Calculated properties

DFT-HSE06 run on cubic yttrium sesquioxide (Ia-3), H_i-Vac_Y complex, charge -1, spin 1/2, on the Y site with 6 O at a mean 2.28 Å, about C1 symmetry, nucleus: Y with 6 O at 2.21 to 2.35 Å, 2.34 Å from the atom with the most spin (remark: this charge is never the stable one; the isotropic part lacks core polarization) finished: isotropic part of the ⁸⁹Y hyperfine tensor = 6.25 MHz, Y-89 axial HFCC b (A∥ = a_iso + 2b) = 0.16 MHz